{"compound": "hydroxylated monoclinic HfO2(001), with 7.6 bridging OH per nm², then modified (added HCl: 0.9 per nm²)", "system": "recoil ejection of Cl from the surface, kick along the outward normal to the Cl atom, which has 1 Cl-Hf bond to the surface and is outermost, 1.06 nm² cell at 0 K", "method": "r2SCAN molecular dynamics", "remark": "not checked against measurements; it probably comes clear as an ion, and the cost of making it neutral is counted", "threshold recoil energy [eV]": 6.21, "ratio of the threshold recoil energy to the frozen-atom removal energy": 1.10}
{"compound": "Si(100)-(2×1), with one Br on each dimer atom", "system": "recoil ejection of Si from the surface, kick along the outward normal to the Si atom, which has 4 Si-Si bonds to the surface and lies 3.31 Å below the highest atom, 1.18 nm² cell at 0 K", "method": "r2SCAN molecular dynamics", "remark": "this method missed its lab check on differences between elements' cohesive energies; it probably has to squeeze past another atom; a weaker kick sends it skimming sideways, and might free it in the end", "threshold recoil energy [eV]": 17.1, "ratio of the threshold recoil energy to the frozen-atom removal energy": 1.93}
{"compound": "(100) surface of TiN, initially bare, with 8.4 oxygen atoms added per square nanometer", "system": "recoil ejection of N from the surface, kick along the outward normal to the N atom, which has 3 N-Ti bonds to the surface and lies 2.26 Å below the highest atom, 0.71 nm² cell at 0 K", "method": "r2SCAN molecular dynamics", "remark": "not checked against measurements", "threshold recoil energy [eV]": 9.86, "ratio of the threshold recoil energy to the frozen-atom removal energy": 1.33}
{"compound": "initially bare α-quartz SiO2(0001), closed by siloxane bridges, then modified (added HF: 4.9 per nm²)", "system": "recoil ejection of SiF2 from the surface, kick along the outward normal to the group SiF2 as a whole, which has 2 Si-O bonds to the surface and whose Si lies 1.34 Å below the highest atom, 1.44 nm² cell at 0 K", "method": "r2SCAN molecular dynamics", "remark": "not checked against measurements; may be off, as the trajectory didn't conserve energy well; the threshold for a recoil of one of its atoms alone could be quite different", "threshold recoil energy (at which the Si leaves as SiF2O) [eV]": 17.3}
{"compound": "initially bare Cu(111), then modified (added H: 4.6 per nm²)", "system": "recoil ejection of Cu from the surface, kick along the outward normal to the Cu atom, which has 9 Cu-Cu and 2 Cu-H bonds to the surface and lies 0.91 Å below the highest atom, 0.66 nm² cell at 0 K", "method": "r2SCAN molecular dynamics", "remark": "this method missed its lab check on differences between elements' cohesive energies; it passes close to another atom", "threshold recoil energy [eV]": 5.33, "ratio of the threshold recoil energy to the frozen-atom removal energy": 1.07}